Simulation summary

DD-RSH-CAM gives Li incorporated on the In sublattice ($\mathrm{Li_{In}}$) in Al$_3$InAs$_4$ (#215) (an ordered alloy) a highest stable charge of 0.00 e and a lowest stable charge of -2 e.